Computed values

HSE gives an aluminum-on-silicon substitution neighboring a boron-on-carbon substitution in 3C-silicon carbide (space group F-43m) (3C polytype, charge -1, spin 1/2, about C3v symmetry, nucleus: Si with 4 C at 1.86 to 1.90 Å, 4.89 Å from the atom with the most spin, mean of 3 alike) (remark: the isotropic part lacks core polarization) an isotropic ²⁹Si hyperfine coupling a of -6.30 MHz and an axial ²⁹Si hyperfine coupling b (A∥ = a + 2b) of -1.35 MHz.
HSE predicts that gold at a substitutional site neighboring an interstitial manganese atom in diamond cubic silicon (space group Fd-3m) (charge -1, spin 5/2, about C3v symmetry, nucleus: Si with 4 Si at 2.32 to 2.36 Å, 4.82 Å from the atom with the most spin, mean of 3 alike) (remark: sensitive to the k-mesh; the isotropic part lacks core polarization) has an isotropic ²⁹Si hyperfine coupling a of -9.51 MHz and an axial ²⁹Si hyperfine coupling b (A∥ = a + 2b) of -0.97 MHz.
DD-PBE0 on HSE06 geometries gives Rh on Si's site in β-Si3N4 (space group P63/m) (charge 0, spin 1/2, about Cs symmetry, nucleus: Si with 4 N at 1.69 to 1.74 Å, 3.13 Å from the atom with the most spin, mean of 2 alike) (remark: the isotropic part lacks core polarization) an isotropic ²⁹Si hyperfine coupling a of -20.8 MHz and an axial ²⁹Si hyperfine coupling b (A∥ = a + 2b) of -1.75 MHz.
r2SCAN on HSE06 geometries gives Hg on Si's site in zinc-blende SiGe (space group F-43m) (an ordered alloy, charge 0, spin 1, about C3v symmetry, nucleus: Si with 4 Ge at 2.37 to 2.40 Å, 4.78 Å from the atom with the most spin, mean of 3 alike) (remark: the ground state is unsure; the isotropic part lacks core polarization) an isotropic ²⁹Si hyperfine coupling a of -4.29 MHz and an axial ²⁹Si hyperfine coupling b (A∥ = a + 2b) of -1.19 MHz.